Task: estimate the r2SCAN shifted to the HSE06 gap result for GdHSe (P-6m2, no. 187).
Answer: ordinary refractive index at 589 nm 2.96 and refractive index n$_c$ at 589 nm 2.98

Task: estimate the r2SCAN+U shifted to the HSE06 gap result for Cu$_3$Co$_3$Te$_2$O$_{16}$ (P1, no. 1).
Answer: index of refraction at 589 nm along a principal axis tilted 17° from a 2.94, RI at 589 nm (vibration direction 29° from b) 2.73 and refractive index n for 589 nm light polarised at 54° to the c axis 2.99

Task: estimate the r2SCAN+rVV10 shifted to the HSE06 gap result for C16H18O2 (C2/c).
Answer: refractive index n for 589 nm light polarised at 34° to the c axis 1.61, refractive index n along [010] at λ = 589 nm 1.75 and index of refraction at 589 nm along a principal axis tilted 27° from a 1.91

Task: estimate the r2SCAN+rVV10 shifted to the HSE06 gap result for C$_3$H$_9$AsN$_6$O$_4$ (P-1, no. 2).
Answer: index of refraction at 589 nm along a principal axis tilted 47° from a 1.51, RI at 589 nm (vibration direction 37° from b) 1.78 and index of refraction at 589 nm along a principal axis tilted 48° from a 1.82

Task: estimate the r2SCAN shifted to the HSE06 gap result for SnAs$_2$O$_7$ (P2$_1$/c, no. 14).
Answer: refractive index n along [010] at λ = 589 nm 1.75, refractive index at 589 nm nearly normal to the ab plane 1.76 and index of refraction at 589 nm along a principal axis tilted 4° from a 1.77

Q: What does r2SCAN+rVV10 shifted to the HSE06 gap give for C$_{14}$H$_2$F$_{10}$N$_2$ (P2$_1$/c, no. 14)?
A: The refractive index n for 589 nm light polarised at 8° to the c axis is 1.72, the refractive index n along [010] at λ = 589 nm is 1.75 and the refractive index at 589 nm nearly normal to the bc plane is 2.40.

Task: estimate the r2SCAN+rVV10 shifted to the HSE06 gap result for Ag3NbSe2S2 (Cmm2).
Answer: a-axis refractive index at 589 nm 2.68, refractive index n along [010] at λ = 589 nm 2.64 and refractive index n$_c$ at 589 nm 2.65

Q: What does r2SCAN shifted to the HSE06 gap give for Rb$_2$Li$_2$CeO$_4$ (C2/m, no. 12)?
A: The refractive index at 589 nm nearly normal to the ab plane is 1.79, the refractive index n along [010] at λ = 589 nm is 1.89 and the index of refraction at 589 nm along a principal axis tilted 10° from a is 1.90.

Task: estimate the r2SCAN shifted to the HSE06 gap result for CdReO$_4$Br (C2/m, no. 12).
Answer: refractive index n along [010] at λ = 589 nm 1.87, refractive index n for 589 nm light polarised at 29° to the c axis 1.92 and index of refraction at 589 nm along a principal axis tilted 56° from a 1.93

Task: estimate the r2SCAN+rVV10 shifted to the HSE06 gap result for C2H5ClN6PbS (P21/c).
Answer: refractive index at 589 nm nearly normal to the ab plane 1.97, index of refraction at 589 nm along a principal axis tilted 5° from a 2.05 and refractive index n along [010] at λ = 589 nm 2.08

Q: What does r2SCAN+U shifted to the HSE06 gap give for Na$_4$LiCo$_3$O$_8$ (C2/m, no. 12)?
A: The refractive index n for 589 nm light polarised at 18° to the c axis is 2.23, the refractive index n along [010] at λ = 589 nm is 2.67 and the index of refraction at 589 nm along a principal axis tilted 15° from a is 2.86.

Task: estimate the r2SCAN+rVV10 shifted to the HSE06 gap result for C$_6$H$_6$N$_4$O (P2$_1$/c, no. 14).
Answer: refractive index n for 589 nm light polarised at 37° to the c axis 1.50, refractive index n along [010] at λ = 589 nm 2.08 and index of refraction at 589 nm along a principal axis tilted 38° from a 2.17